Simulation summary

1. Bi₄ScPaSr₂ [P2/m, No. 10]: r2SCAN+SOC r2SCAN gap with the coupling 0.14 eV
2. Ag8TeSe6 [Pmn21]: r2SCAN+SOC r2SCAN gap with the coupling 0.00 eV
3. PdBi₁₄Br₁₆ [P1̄, No. 2]: r2SCAN+SOC r2SCAN gap with the coupling 0.90 eV
4. Rb2PaTaO6 [P4mm]: r2SCAN+SOC r2SCAN gap with the coupling 3.23 eV
5. tungsten dinitride [Fd3̄m, No. 227]: r2SCAN+SOC r2SCAN gap with the coupling 0.91 eV
6. PdCs₂TeO₆ [P3̄m1, No. 164]: r2SCAN+SOC r2SCAN gap with the coupling 2.47 eV
7. Sc₃YS₆ [P2₁/m, No. 11]: r2SCAN+SOC r2SCAN gap with the coupling 1.03 eV
8. Al₄CaS₇ [Pmn2₁, No. 31]: r2SCAN+SOC r2SCAN gap with the coupling 3.85 eV
9. C₄H₂₀B₆N₂O₁₄ [P1̄, No. 2]: r2SCAN+SOC r2SCAN gap with the coupling 6.15 eV
10. TiRb₂Sb₂ [Ibam, No. 72]: r2SCAN+SOC r2SCAN gap with the coupling 0.37 eV
11. Sr2Pt3O8 [R-3m]: r2SCAN+SOC r2SCAN gap with the coupling 1.06 eV
12. In(SeO3)Cl [Pbca]: r2SCAN+SOC r2SCAN gap with the coupling 4.09 eV
13. TiLaCsS₄ [P2₁/m, No. 11]: r2SCAN+SOC r2SCAN gap with the coupling 2.56 eV
14. Y₆Sr₂BaO₁₂ [P6̄, No. 174]: r2SCAN+SOC r2SCAN gap with the coupling 3.46 eV
15. Rb2CdCl4 [I4/mmm]: r2SCAN+SOC r2SCAN gap with the coupling 3.88 eV
16. strontium tetrachloroaluminate [I4₁/acd, No. 142]: r2SCAN+SOC r2SCAN gap with the coupling 6.41 eV
17. Li4RaAs2 [R-3m]: r2SCAN+SOC r2SCAN gap with the coupling 0.92 eV
18. NbCeO₄Cl [C2/m, No. 12]: r2SCAN+SOC r2SCAN gap with the coupling 1.50 eV
19. MgP4 [P21/c]: r2SCAN+SOC r2SCAN gap with the coupling 0.77 eV
20. BeMgH₄ [I4₁/amd, No. 141]: r2SCAN+SOC r2SCAN gap with the coupling 4.58 eV
21. C₂₀H₂₀S₂ [P1̄, No. 2]: r2SCAN+SOC r2SCAN gap with the coupling 2.82 eV
22. IrSiS [P2₁/c, No. 14]: r2SCAN+SOC r2SCAN gap with the coupling 1.21 eV
23. KH₂SeI [Pmma, No. 51]: r2SCAN+SOC r2SCAN gap with the coupling 4.02 eV
24. MgBaS₂ [Pmmn, No. 59]: r2SCAN+SOC r2SCAN gap with the coupling 2.68 eV
25. lutetium cobaltite perovskite [Pnma, No. 62]: r2SCAN+SOC r2SCAN gap with the coupling 1.13 eV
26. potassium hexafluoroplumbate [P3̄m1, No. 164]: r2SCAN+SOC r2SCAN gap with the coupling 4.25 eV
27. PdZnAg₂F₆ [P2₁/c, No. 14]: r2SCAN+SOC r2SCAN gap with the coupling 1.51 eV
28. Al₂Sc₆Ba₇O₁₉ [P6₃/mmc, No. 194]: r2SCAN+SOC r2SCAN gap with the coupling 2.85 eV
29. C₁₀H₉BrO₅ [P1̄, No. 2]: r2SCAN+SOC r2SCAN gap with the coupling 2.85 eV
30. SnPbF₆ [R3̄, No. 148]: r2SCAN+SOC r2SCAN gap with the coupling 4.82 eV
31. ScRb₃S₃ [C2/m, No. 12]: r2SCAN+SOC r2SCAN gap with the coupling 2.98 eV
32. NpBa₂LiO₆ [C2/m, No. 12]: r2SCAN+SOC r2SCAN gap with the coupling 0.89 eV